DFT results

DFT-r2SCAN run on rhombohedral YAu2Zn in R-3m, No. 166 finished: heat of formation = -0.7 eV atom⁻¹
DFT-r2SCAN run on monoclinic Rb2TiF8 in C2/m, No. 12 finished: density of states effective mass for electrons = 24 m_e, effective density of states at the conduction band edge at 300 K = 2.9e+21 per cm³, E_CB2 − E_CB1 = 2.08 eV, mh = 11 m_e, hole density-of-states effective mass = 11 m_e, effective density of states for holes at T = 300 K = 8.9e+20 per cm³
DFT-HSE06 run on orthorhombic perovskite BaTiO3 finished: calculated band-gap energy = 3.8 eV [observed: BaTiO3 (P4mm): band gap = 3.3 eV (n-type)]
DFT-r2SCAN run on cubic GdCu4Ag in F-43m, No. 216 finished: Gd 5d PDOS at EF (states/eV/Gd atom) = 0.85, Gd 4f PDOS at EF (states/eV/Gd atom) = 0.037, Cu 3d PDOS at EF (states/eV/Cu atom) = 0.14, Ag 4d PDOS at EF (states/eV/Ag atom) = 0.024